r2SCAN+rVV10 run on pristine Co(0001), inhibitor layer of acetic acid (bound by AcOH → C2H3O2* + ½ H2), 1.47 nm² cell, 0.7 molecules per nm² finished: average O-Co distance in the surface bonds = 2.06 angstrom, mean fragment charge (Bader) for the largest adsorbed piece of a molecule = -0.66 e, shift in the slab cell's dipole moment on inhibitor coverage, relative to the uninhibited surface (positive end towards vacuum counted as positive) = 0.44 e Å